At the PBEsol level, the (110) facet of ZnAuPdSc in F-43m, no. 216 (9.0 Å film) shows a specific surface energy of 1.29 J m⁻².
At the SevenNet-0 (machine-learned potential) level, the (010) facet of Ga2Zn6Mg in Immm, no. 71 (7.4 Å film) shows a specific surface energy of 0.59 J m⁻².
At the r2SCAN level, the (010) surface of Sc7Co2Se2 in Imm2 (6.9 Å film) shows a specific surface energy of 1.93 J m⁻².
At the r2SCAN+rVV10 level, the (110) facet of CuCo4Sc5 in P4/mmm, no. 123 (8.7 Å film) shows a specific surface energy of 2.02 J m⁻².
According to vdW-DF2, the (100) facet of NiPtFe2 in I-4m2, no. 119 (3.7 Å film) (remark: doubtful: it includes the strain energy of another functional's geometry) has a specific surface energy of 1.89 J m⁻².
According to PBEsol, the (100) surface of Mg2Zn2Al in P4/mbm (9.9 Å film) has a specific surface energy of 1.06 J m⁻².
At the PBEsol level, the (100) facet of BiNi2LaSb in P4/nmm, no. 129 (4.5 Å film) shows a specific surface energy of 0.79 J m⁻².
At the r2SCAN level, the (100) facet of Ga3CuGd in I4mm, no. 107 (6.1 Å film) (remark: doubtful: it includes the strain energy of another functional's geometry) shows a specific surface energy of 1.22 J m⁻².
According to BEEF-vdW, the (100) surface of Al6P5Sb in C2 (17.7 Å film) (remark: doubtful: it includes the strain energy of another functional's geometry) has a specific surface energy of 0.98 J m⁻².
According to r2SCAN+rVV10, the (10-10) facet of Cs3F2Cl in P-3m1, no. 164 (3.8 Å film) has a specific surface energy of 0.33 J m⁻².
At the LDA level, the (10-10) facet of NiCa6As2 in P-62m, no. 189 (13.6 Å film) (remark: doubtful: it includes the strain energy of another functional's geometry) shows a specific surface energy of 0.57 J m⁻².
According to r2SCAN, the (001) facet of OsK2Br6 in C2/m, no. 12 (5.9 Å film) has a specific surface energy of 0.08 J m⁻².
At the PET-OMat-S (machine-learned potential) level, the (100) facet of ScGeSe in P4/nmm, no. 129 (7.3 Å film) shows a specific surface energy of 0.78 J m⁻².
According to r2SCAN, the (110) facet of InTi in Pmma, no. 51 (10.2 Å film) has a specific surface energy of 1.36 J m⁻².
At the r2SCAN+SOC level, the (010) facet of Cu4Ag5 in Fmm2, no. 42 (11.8 Å film) (remark: doubtful: it includes the strain energy of another functional's geometry) shows a specific surface energy of 1.10 J m⁻².
At the r2SCAN+rVV10 level, the (010) facet of BaO6Br2 in C2/c, no. 15 (8.1 Å film) shows a specific surface energy of 0.42 J m⁻².
According to r2SCAN, the (001) facet of Al4CuPt in C2/m, no. 12 (7.0 Å film) has a specific surface energy of 1.87 J m⁻².
According to r2SCAN, the (001) surface of Rb2PdN2O4Cl2 in Cmce (11.6 Å film) has a specific surface energy of 0.09 J m⁻².
At the PBEsol level, the (0001) facet of Ni3Pt3Ir in R-3, no. 148 (8.6 Å film) shows a specific surface energy of 1.99 J m⁻².
According to OFR2, the (110) facet of CoV10 in C2/m, no. 12 (7.7 Å film) (remark: doubtful: it includes the strain energy of another functional's geometry) has a specific surface energy of 3.02 J m⁻².
According to WC, the (001) facet of VNbB in I4/mmm, no. 139 (19.5 Å film) (remark: doubtful: it includes the strain energy of another functional's geometry) has a specific surface energy of 3.31 J m⁻².
According to r2SCAN, the (001) facet of CrAsTe in P213, no. 198 (12.5 Å film) (remark: doubtful: it includes the strain energy of another functional's geometry) has a specific surface energy of 0.73 J m⁻².
At the r2SCAN level, the (11-20) facet of InScN2 in P3m1, no. 156 (7.1 Å film) shows a specific surface energy of 1.60 J m⁻².
According to r2SCAN+SOC, the (100) facet of ZnHfMg in P4/nmm, no. 129 (8.0 Å film) (remark: doubtful: it includes the strain energy of another functional's geometry) has a specific surface energy of 1.48 J m⁻².